Calculated properties

Q: What does HISS give for GeO8Si3 [P-4]?
A: The theoretical smallest direct gap is 8.225 eV.

Task: estimate the GGA-PBEsol result for CuAlTe2 [I-42d] (-3% biaxial strain in the (100) plane).
Answer: energy relative to the unstrained cell 11.64 meV/atom and mean in-plane stress, positive in tension -2.380 GPa

Q: What does HISS give for CGaHf2 [R-3m]?
A: The volume is 16.1 Å³ per atom.

Experiment gives TiO2 (TiO2(B)) a band gap of 3.0 eV (n-type).
Task: estimate the LDA+U result for TiO2 [C2/m].
Answer: theoretical band gap 2.74 eV

Q: What does GGA-PBEsol give for AgBiO4Zn [I-4]?
A: The volume is 16.0 Å³ per atom.

Task: estimate the GGA-PBEsol result for Al4Cu2Ni [I4/mmm].
Answer: density of states within about 0.2 eV of the Fermi level 0.231 states/eV per atom, shear modulus (Hill average) 69.74 GPa, Young's modulus (Hill average) 177.2 GPa, elastic constant C11 186.0 GPa, elastic constant C12 102.6 GPa and elastic constant C13 99.83 GPa

Q: What does PET-OMAD-S (machine-learned potential) give for BeNaSb [P-6m2] (remark: without LO-TO splitting)?
A: The highest zone-center phonon is 529 cm⁻¹.

Q: What does r²SCAN give for Ag3SSe3Ta [R3m] (remark: without LO-TO splitting)?
A: The highest zone-center phonon is 384 cm⁻¹.

Experimentally, SbSeBr (SbSI type, Pnma) has a band gap of 1.84 eV.
Task: estimate the SCAN+rVV10 result for SbSeBr (antimony selenobromide) [P6_3mc].
Answer: theoretical band gap 1.04 eV

Q: What does GGA-PBEsol give for Ca2H2Se [P-3m1]?
A: The formation energy is -1.15 eV per atom.

Task: estimate the r²SCAN+D3(BJ) result for alpha-sodium azide.
Answer: highest zone-centre vibration of the computed cell 2197 cm⁻¹

Q: What does PBEsol+D3(BJ) give for AgInSnTe4 [I-4]?
A: The electron effective mass is 0.08 electron masses.

Task: estimate the PET-OMat-S (machine-learned potential) result for PtNi3 [R-3m].
Answer: lowest optical phonon at the zone centre (negative if imaginary) 74.70 cm⁻¹

Q: What does HSE give for NbP2Sb2Ti3 [P3m1] (under uniaxial strain of -1.5% in the [0001] direction)?
A: The volume is 17.7 Å³ per atom.

Q: What does HISS+SOC give for Cu3Au-type CdPt3?
A: The volume is 15.8 Å³ per atom.

Task: estimate the GGA-PBEsol result for Ca2GaSbO6 [C2/m].
Answer: shear modulus (Hill average) 72.78 GPa, Young's modulus (Hill average) 190.2 GPa, Poisson's ratio (Hill average) 0.307, longitudinal speed of sound in a polycrystal 7.022 km/s and transverse speed of sound in a polycrystal 3.707 km/s

Q: What does GGA-PBEsol give for CaO5V2 [Pmmn]?
A: The lowest optical phonon at the zone centre (negative if imaginary) is 89.07 cm⁻¹.

Q: What does HSE give for AgCu2InSn8 [I4/mmm]?
A: The density of states within about 0.4 eV of the Fermi level is 0.365 states/eV per atom, the elastic constant C11 is 82.89 GPa, the elastic constant C12 is 37.52 GPa, the elastic constant C13 is 49.94 GPa, the elastic constant C33 is 65.33 GPa and the elastic constant C44 is -7.91 GPa.

Q: What does PET-OMAD-S (machine-learned potential) give for Ca2InPd2 [Immm]?
A: The lowest optical phonon at the zone centre (negative if imaginary) is 75.31 cm⁻¹.

Task: estimate the r²SCAN result for AgInSr [Imm2] (biaxially strained by -0.75% in the (001) plane).
Answer: density of states within about 0.2 eV of the Fermi level 0.541 states/eV per atom, energy relative to the unstrained cell 0.724 meV/atom and mean in-plane stress, positive in tension -0.517 GPa

Q: What does r²SCAN give for Al3Bi2O6Sb [C2/m]?
A: The volume is 13.4 Å³ per atom.

Q: What does PBEsol+SOC give for AgAu3Ti2 [P4mm]?
A: The density of states within about 0.2 eV of the Fermi level is 0.619 states/eV per atom, the largest spin moment on one atom is 0.295 μB and the largest orbital moment on one atom, in size is 0.042 μB.

Q: What does r²SCAN give for AgAu [I4_1/amd]?
A: The resistivity times mean free path, ρλ (in the basal plane) is 10.67 10⁻¹⁶ Ω m² and the resistivity times mean free path, ρλ (along c) is 8.573 10⁻¹⁶ Ω m².

Task: estimate the r²SCAN+D3(BJ) result for CdIn2O6Sn [R3] (under uniaxial strain of +3% in the [1-100] direction).
Answer: static dielectric constant 12.3